Computed values

KSrCoH6 in F-43m, H vacancy by r2SCAN with HSE06 band edges → donor level (+1/0) above Ev 2.12 eV, donor level (+1/0) below Ec 2.25 eV, acceptor level (0/-1) above Ev 4.31 eV, acceptor level (0/-1) below Ec 0.07 eV
CaIn2S4 in Cccm, In on S's site, site 8l at 0.21 0.93 0 by HSE06 (remark: further charges may be stable) → transition level (+3/+1) above Ev 1.19 eV, transition level (+3/+1) below Ec 1.92 eV, donor level (+1/0) above Ev 2.23 eV, donor level (+1/0) below Ec 0.87 eV, acceptor level (0/-1) above Ev 2.51 eV, acceptor level (0/-1) below Ec 0.60 eV